DFT results

At the r²SCAN+rVV10 level, interstitial molybdenum within the layer of free-standing single-layer 2H-WSe2 (remark: the same atoms are lower as another defect; not checked against measurements) shows a formation energy for charge state q = 0, with μ_Mo from body-centered cubic Mo of 5.16 eV.
At the DFT-HSE06 level, Bi on Mo's site in free-standing monolayer 2H-MoS2 (remark: not checked against measurements) shows a formation energy when neutral (from solid Bi and bcc Mo) of 6.98 eV.